Compound	Space group	System	Theory	Remark	Result
HgCu$_2$SiSeTe$_3$	#8	under uniaxial strain of -3.6% in the [100] direction	DFT-PBEsol	-	frequency of the lowest Γ-point optical mode (negative values denote imaginary frequencies) 35.11 1/cm
SnGaMn	#107	same cell size and shape as MnAlSn	MACE-MPA-0 (machine-learned potential)	-	frequency of the lowest Γ-point optical mode (negative values denote imaginary frequencies) 82.00 1/cm
molybdenum monophosphide	#63	-	PET-MAD-S 1.6 (machine-learned potential)	-	frequency of the lowest Γ-point optical mode (negative values denote imaginary frequencies) 74.93 1/cm
yttrium digermanate	#12	under biaxial strain of -1% in the (001) plane	DFT-HSE06	doubtful: two programs disagree under PBEsol	frequency of the lowest Γ-point optical mode (negative values denote imaginary frequencies) 62.27 1/cm
TiAu2	I4/mmm	-	DFT-HSE06	-	frequency of the lowest Γ-point optical mode (negative values denote imaginary frequencies) 116.1 1/cm
Mg2Cd3HgS6	P3m1	-	DFT-r2SCAN	-	frequency of the lowest Γ-point optical mode (negative values denote imaginary frequencies) 21.11 1/cm; average κ$_L$ at 300 K 4.098 W/(m·K); average κ$_L$ at 300 K (isotopically pure) 4.223 W/(m·K)
Be4SO3	Amm2	-2% biaxial strain in the (001) plane	DFT-PBEsol	-	frequency of the lowest Γ-point optical mode (negative values denote imaginary frequencies) 133.6 1/cm; average ε$_∞$ 3.998; orientationally averaged refractive index in the long-wavelength limit 2.000
AlInAg$_2$Te$_2$Se$_2$	#1	-	DFT (LDA)	-	frequency of the lowest Γ-point optical mode (negative values denote imaginary frequencies) 31.56 1/cm